crystal; symmetry; system; method; ionization energy [eV]
(110)-oriented orthorhombic SnPtS2Te2 surface; No. 44; d_slab = 10.8 Å; WC; 5.12
(010)-oriented monoclinic Ba2CaUO6 surface; No. 14; d_slab = 12.2 Å; LDA; 4.98
(10-10)-oriented hexagonal yttrium fluoroselenide surface; No. 194; d_slab = 3.5 Å; r2SCAN+D3(BJ); 5.86
(100)-oriented tetragonal Cs2MoOCl5 surface; No. 107; d_slab = 10.7 Å; r2SCAN+D3(BJ); 5.84
(010)-oriented monoclinic Sr2YSbO6 surface; No. 14; d_slab = 5.9 Å; r2SCAN; 5.10
(010)-oriented monoclinic CaLaAgSe3 surface; No. 11; d_slab = 8.3 Å; LDA; 5.95
(010)-oriented orthorhombic BaSrCdAs2 surface; No. 36; d_slab = 8.7 Å; PBEsol+D3(BJ); 2.26
(010)-oriented monoclinic ordered CdSe0.5Te0.5 surface; No. 8; d_slab = 11.1 Å; HSE06; 5.95
(010)-oriented orthorhombic YTaN2O surface; No. 26; d_slab = 18.4 Å; r2SCAN+D3(BJ); 5.23
BeCN2; I-42d; (110) surface, 13.6 Å film; BEEF-vdW; 6.82
(11-20)-oriented rhombohedral ordered Cd0.6Hg0.2Zn0.2S surface; No. 160; d_slab = 4.1 Å; r2SCAN; 6.13
(010)-oriented monoclinic ordered Hg0.4Zn0.6S0.8Se0.2 surface; No. 8; d_slab = 3.9 Å; BEEF-vdW; 6.11
HoOH; F-43m; (110) surface, 3.7 Å film; PBEsol; 4.14
(010)-oriented orthorhombic Cd2HgO3 surface; No. 44; d_slab = 10.8 Å; LDA; 5.96
(001)-oriented tetragonal ScAgTe2 surface; No. 113; d_slab = 9.1 Å; HSE06; 5.81
(010)-oriented monoclinic ferrous pyrophosphate surface; No. 14; d_slab = 9.8 Å; r2SCAN; 4.41